La₂Rh₃PdSn₂ in P3m1 was studied in DFT-r2SCAN, where its nearest neighbours (Rh–Sn) equals 2.68 Å, its nearest neighbours (Pd–Sn) equals 2.75 Å and its nearest neighbours (La–Rh) equals 2.98 Å. BaMgBiH in P3m1 was studied in r2SCAN+rVV10, where its nearest neighbours (Mg–H) equals 1.90 Å, its nearest neighbours (Ba–H) equals 2.81 Å and its nearest neighbours (Mg–Bi) equals 2.84 Å. Cu2HfGe in Cmcm was studied in DFT-r2SCAN, where its nearest neighbours (Cu–Cu) equals 2.44 Å, its nearest neighbours (Cu–Ge) equals 2.46 Å and its nearest neighbours (Hf–Ge) equals 2.73 Å. Within r2SCAN+U+rVV10, Tl4CrI6 in P4/mnc is found to have a nearest neighbours (Cr–I) of 2.74 Å and a nearest neighbours (Tl–I) of 3.43 Å. Within r2SCAN+U, CaMnP₂O₇ in P2₁/c is found to have a nearest neighbours (P–O) of 1.52 Å, a nearest neighbours (Mn–O) of 2.16 Å and a nearest neighbours (Ca–O) of 2.30 Å. Within DFT-r2SCAN, AuP₂O₆ in C2/c is found to have a nearest neighbours (P–O) of 1.49 Å and a nearest neighbours (Au–O) of 2.12 Å. Sb₈Se₉ in R-3m was studied in r2SCAN+rVV10, where its nearest neighbours (Sb–Se) equals 2.80 Å and its nearest neighbours (Sb–Sb) equals 2.85 Å. Within DFT-r2SCAN, CaMg₂Pt in Pnma is found to have a nearest neighbours (Mg–Pt) of 2.75 Å and a nearest neighbours (Ca–Pt) of 2.95 Å. TlMnVSe3 in Cmcm was studied in DFT-r2SCAN, where its nearest neighbours (Mn–Se) equals 2.44 Å, its nearest neighbours (V–Se) equals 2.62 Å and its nearest neighbours (Tl–Se) equals 3.30 Å. HfTa₄Nb₃ in P4/mmm was studied in DFT-r2SCAN, where its nearest neighbours (Ta–Nb) equals 2.84 Å and its nearest neighbours (Hf–Ta) equals 2.93 Å. MgAg₃Ga₂ in Cmmm was studied in DFT-r2SCAN, where its nearest neighbours (Ga–Ga) equals 2.78 Å, its nearest neighbours (Ag–Ga) equals 2.86 Å, its nearest neighbours (Ag–Ag) equals 2.88 Å and its nearest neighbours (Mg–Ag) equals 2.89 Å. Within DFT-r2SCAN, Ta₄Rh₅Ir₄ in I4/m is found to have a nearest neighbours (Ta–Rh) of 2.65 Å and a nearest neighbours (Ta–Ir) of 2.67 Å. Within r2SCAN+rVV10, Ca₅MgSe₆ in C2/m is found to have a nearest neighbours (Mg–Se) of 2.82 Å and a nearest neighbours (Ca–Se) of 2.91 Å. Within DFT-r2SCAN, Y3Pd2Zn in P-3m1 is found to have a nearest neighbours (Y–Pd) of 2.98 Å and a nearest neighbours (Y–Zn) of 3.05 Å. K₃Ag₃P₂ in R-3m was studied in r2SCAN+rVV10, where its nearest neighbours (Ag–P) equals 2.45 Å, its nearest neighbours (K–P) equals 3.19 Å and its nearest neighbours (K–K) equals 3.71 Å. Within DFT-r2SCAN, K₃Sr(BO₃)₂ in P-3m1 is found to have a nearest neighbours (B–O) of 1.37 Å, a nearest neighbours (Sr–O) of 2.48 Å and a nearest neighbours (K–O) of 2.70 Å.